{"compound": "gaseous GaCl3(PMe3)", "system": "name: trichloro(trimethylphosphine)gallium", "method": "PBE0-D3(BJ)//ωB97X-D3(BJ)", "remark": "not checked against measurements", "vertical ionization potential [eV]": 9.57, "adiabatic ionization energy (AIE) [eV]": 8.94, "EA_ad [eV]": 0.59, "anion vertical electron detachment energy (VEDE) [eV]": 2.36}
{"compound": "gaseous TeOF2", "system": "name: difluorooxotellurium", "method": "CCSD(T)//ωB97X-D3(BJ)", "remark": "not checked against measurements", "vertical ionization potential [eV]": 11.65, "adiabatic ionization energy (AIE) [eV]": 11.16, "vertical electron affinity [eV]": 0.53, "anion vertical electron detachment energy (VEDE) [eV]": 3.35}
{"compound": "gaseous Mo(dmae)", "system": "name: (2-dimethylaminoethoxo)molybdenum", "method": "PBE0-D3(BJ)//ωB97X-D3(BJ)", "remark": "not checked against measurements", "vertical ionization potential [eV]": 5.70, "adiabatic ionization energy (AIE) [eV]": 5.32, "vertical electron affinity [eV]": 0.13}
{"compound": "gaseous SI", "system": "name: sulfur monoiodide", "method": "PBE0-D3(BJ)//ωB97X-D3(BJ)", "remark": "not checked against measurements", "vertical ionization potential [eV]": 9.01, "vertical electron affinity [eV]": 2.34, "EA_ad [eV]": 2.43, "anion vertical electron detachment energy (VEDE) [eV]": 2.47}
{"compound": "gaseous SbCl2(SMe)", "system": "name: dichloro(methanethiolato)antimony", "method": "ωB97M-V//ωB97X-D3(BJ)", "remark": "not checked against measurements", "vertical ionization potential [eV]": 9.46, "adiabatic ionization energy (AIE) [eV]": 9.00, "vertical electron affinity [eV]": 0.32, "EA_ad [eV]": 1.70, "anion vertical electron detachment energy (VEDE) [eV]": 3.12}
{"compound": "gaseous Fe(PF3)2", "system": "name: bis(trifluorophosphine)iron", "method": "ωB97M-V//ωB97X-D3(BJ)", "remark": "not checked against measurements", "vertical ionization potential [eV]": 7.38, "adiabatic ionization energy (AIE) [eV]": 6.12, "vertical electron affinity [eV]": 1.15, "EA_ad [eV]": 1.41, "anion vertical electron detachment energy (VEDE) [eV]": 1.64}
{"compound": "gaseous In(O)Me", "system": "name: methyloxoindium", "method": "B2GP-PLYP-D3(BJ)//ωB97X-D3(BJ)", "remark": "not checked against measurements", "vertical ionization potential [eV]": 8.96, "adiabatic ionization energy (AIE) [eV]": 8.68, "EA_ad [eV]": 0.56}
{"compound": "gaseous PtF3", "system": "name: platinum trifluoride", "method": "ωB97M-V//ωB97X-D3(BJ)", "remark": "not checked against measurements", "vertical ionization potential [eV]": 12.05, "vertical electron affinity [eV]": 3.53, "EA_ad [eV]": 3.87, "anion vertical electron detachment energy (VEDE) [eV]": 4.21}